- tungsten (W) (Pm-3n, #223), sodium diffusing by the vacancy mechanism, occupying the W lattice site, associated with a missing W atom: r2SCAN Bader charge of Na (at the transition state) 0.72 e, magnetic moment of Na (at the transition state) 0 μB, relaxation volume (at the transition state) -3.5 Å³, shortest Na-W distance (at the transition state) 2.53 Å
- nickel disilicide (NiSi2) (Fm-3m, #225), silicon-site sodium: r2SCAN Bader charge of Na 0.75 e, magnetic moment of Na 0 μB, relaxation volume 3.1 Å³, shortest Na-Ni distance 2.49 Å, shortest Na-Si distance 2.70 Å
- additional sodium atom in the amorphous Ta39Al14N47 matrix, relaxation started from the biggest holes in the network, averaged over sites: r2SCAN (remark: a learned potential made the glass) Bader charge of Na (at the easiest hop's saddle) 0.82 e, Bader volume of Na (at the easiest hop's saddle) 6.7 Å³, magnetic moment of Na (at the easiest hop's saddle) 0 μB, distance from Na to its nearest atom (at the easiest hop's saddle) 2.23 Å